Computed values

crystal & symmetry & case & functional & change in defect formation energy at -1.5% volumetric strain under hydrostatic deformation, charge state -1, Fermi level at the VBM [meV] & change in defect formation energy at +1.5% volumetric strain under hydrostatic deformation, charge state -1, Fermi level at the VBM [meV] & strain-induced change in formation energy of the defect in charge state -1 with the Fermi level at the valence band maximum, most favourable orientation, (001) biaxial strain of -2% [meV] & formation energy at -1% strain under [110] uniaxial stress relative to the unstrained crystal, charge state -1, energetically most favourable orientation, Fermi level at the valence band maximum [meV] & formation energy at +1% strain under [110] uniaxial stress relative to the unstrained crystal, charge state -1, energetically most favourable orientation, Fermi level at the valence band maximum [meV] \\
\hline
diamond cubic Si & Fd-3m & Se on Si's site next to a vacancy of Si, in its lowest form at each charge & HSE06 & -154 & 124 & -524 & -231 & -31 \\